Simulation summary

Within LAK on r2SCAN geometries, a Zn atom (bonded to 5 O; 3.22 Å from the defect) at an O vacancy holding one H (charge +1; as H on metal; the missing O was bonded to 2 Ga and 1 Zn; nearest metals Ga at 1.8 Å, Zn at 2.2 Å, Ga at 2.9 Å, Zn at 3.1 Å and Zn at 3.2 Å) in amorphous mixed oxide of indium, gallium and zinc in the atomic proportions 1:1:2 (remark: such values missed their lab check; a learned potential made the glass; includes a lasting rearrangement of the glass) is found to have a quadrupole coupling C_Q of ⁶⁷Zn of -28.0 MHz. An H atom (neighbours Ga at 1.53 Å (which has 3 O), In at 2.29 Å (6 O); nearest O at 2.57 and 2.59 Å; H at 2.00 Å) at an O vacancy holding two H (charge 0; as two H on metals; the missing O was bonded to 1 In and 2 Ga; nearest metals Ga at 2.0 Å, Ga at 2.1 Å, In at 2.4 Å, In at 2.9 Å and Ga at 3.6 Å) in amorphous indium gallium oxide with an atomic In:Ga ratio of 2:1 was studied in HSE06 on r2SCAN geometries (remark: such values missed their lab check, which had only other elements; a learned potential made the glass), where its quadrupole coupling C_Q of ²H equals 0.090 MHz and its field-gradient asymmetry η equals 0.23. Within LAK ΔSCF on r2SCAN geometries, an In atom (with a share of the trapped electrons; neighbours O at 2.11, 2.13, 2.16 and 2.30 Å; nearest metal In at 2.77 Å; 2.87 Å from the defect) at interstitial H (charge -1; as a hydroxyl; nearest metals Ga at 2.4 Å, Ga at 2.4 Å, Ga at 2.5 Å, Ga at 2.7 Å and In at 2.9 Å) in amorphous In-Ga oxide (In:Ga = 1:2) (remark: not checked against measurements; a learned potential made the glass; metals trap two of the electrons, and in HSE06 such forms are almost never as stable as charge +1; includes a lasting rearrangement of the glass; without the cell's charged background, about 0.2 eV higher per unit of positive charge) is found to have a core-level In 3d binding-energy shift (relative to its element's mean in the defect-free film) of -0.31 eV. Within r2SCAN+rVV10, the etch step F(g) → F (on the site's own Si), with none of the surface's bonds parted (the first reaction of F• near the Si-Si back bond of (*Si)3SiBr) on Si(111) covered by 1 ML Br (one per top Si atom) (lateral cell area of 1.15 nm²) (remark: its electronic state is in doubt; the etchant has already bound at the start; the saddle may be that of another motion) is found to have a Si-F distance at the transition state (a bond that the reaction forms) of 2.03 Å and a lower bound on the transition state's imaginary frequency of 220 cm-1. Vacancy-assisted Zr migration in tantalum hemicarbide (Ta2C) [P-3m1, no. 164] (substitutional on the Ta site, paired with V_Ta) was studied in r2SCAN meta-GGA (remark: not checked against measurements; activation energies built on it missed their lab check), where its migration barrier (within the (001) plane) equals 3.58 eV, its upper bound on the migration barrier (in all three dimensions) equals 6.22 eV and its top of the highest hop in which the guest moves (above the lowest guest-vacancy pair) equals 3.58 eV. Within LAK on r2SCAN geometries, AlAs:Cd (F-43m, [Cd] = 1.4×10²¹ cm⁻³, 6.25% of the Al sublattice) (periodic dopants in the neutral charge state, lattice vectors of the r2SCAN-relaxed undoped host, spin-orbit effects omitted) (remark: the same calculation in HSE06 missed its lab check) is found to have an optical effective mass (undoped host with as many holes in rigid bands) of 0.593 m_e and a unscreened plasma energy (undoped host with as many holes in rigid bands) of 1.78 eV. An N atom (in a molecule with no bond to the surface; bonded to 2 C and Zr; one of 4 alike) of intact adsorbed Zr(NMe2)4 on (101)-oriented α-cristobalite SiO2 with a single-silanol surface concentration of 4.9 × 10¹⁴ cm⁻² (adsorption density 0.61 nm⁻²) was studied in HSE06 ΔSCF on r2SCAN+rVV10 geometries (remark: not checked against measurements; at best metastable, as a reacted form is lower), where its core-level N 1s binding-energy shift (relative to N bonded to 2 C and Zr in gaseous Zr(NMe2)4) equals 0.69 eV. Substitutional N on the O site next to substitutional N on the O site in argutite (germania) (charge -1, spin 1/2, about C1 symmetry, nucleus: Ge with 5 O at 1.89 to 1.90 Å and 1 N at 1.92 Å, 1.92 Å from the atom with the most spin) was studied in PBEsol on HSE06 geometries, where its quadrupole coupling eQVzz/h of ⁷³Ge equals -16.9 MHz and its net spin on the atom (in its Voronoi cell) equals -0.003 electrons. Substitutional P on the O site in monoclinic hafnia (P displaced from the 3-coordinated O site on relaxation, 1×10²⁰ defects per cm³ of charge -1, orientation average, excluding phonon scattering by free carriers) was studied in r2SCAN + T-matrix and Boltzmann transport (remark: this method missed its lab check on dopants that give free carriers; the host's anharmonic force constants fit less well than usual), where its lattice thermal conductivity at 300 K (with only the defect's mass change) equals 12.9 W/(m K). Within HSE06 hybrid DFT, substitutional Y on the Al site next to substitutional C on the N site in w-aluminum nitride (charge 0, spin 1/2, about C3v symmetry, nucleus: N with 4 Al at 1.88 to 1.90 Å, 2.88 Å from the atom with the most spin, mean of 3 alike) is found to have a principal ¹⁴N hyperfine value (smallest in size) of 4.70 MHz, a principal ¹⁴N hyperfine value (middle in size) of 4.77 MHz, a principal ¹⁴N hyperfine value (largest in size) of 12.3 MHz and a core-polarization part of the isotropic ¹⁴N hyperfine coupling of -2.32 MHz. Within RPBE, a 6-atom Sb cluster on bare RuAl(110) (lowest form found, unreacted with the surface) (remark: the same calculation in r2SCAN+rVV10 missed its lab check) is found to have a binding energy per atom against isolated adatoms (positive if bound) of 0.02 eV, an energy to detach one atom as an isolated adatom of 0.01 eV, a binding energy per atom against free atoms (positive if bound) of 3.62 eV, an energy to split into adsorbed clusters of 4 and 2 atoms of 0.02 eV and an energy to split into adsorbed clusters of 3 and 3 atoms of 0.14 eV. Within HSE06-D3(BJ)//r2SCAN+rVV10, the etch step (*Ge)2(*GeF)GeF + Cl2(g) → (*Ge)2GeClF + *GeClF (Cl2 breaking the Ge-Ge dimer bond) on dimerized Ge(100)-(2×1) with one terminal Ge-F bond per dimer atom (periodic slab with a lateral area of 1.28 nm²) (remark: its k-points omit Γ, so the gap may be too wide) is found to have a calculated gap of the thin slab with its surface states (before the step) of 1.75 eV, a highest occupied level of the slab (before the step, relative to vacuum) of -7.59 eV, a lowest unoccupied level of the slab (before the step, relative to vacuum) of -5.84 eV and a calculated gap of the thin slab with its surface states (with the products adsorbed) of 1.73 eV.